Simulation summary

formula	case	functional	mean length of its H-W bonds to the surface (before the kick) [Å]	Bader charge of the kicked H (before the kick) [e]	mean Bader charge of the W bonded to it (before the kick) [e]
pristine W(110) after an uptake of 4.7 H atoms nm⁻²	recoil ejection of H from the surface, H recoil perpendicular to and away from the surface, outermost site, 3 H–W surface bonds, cell area 0.85 nm², 0 K	r2SCAN	2.01	-0.43	0.18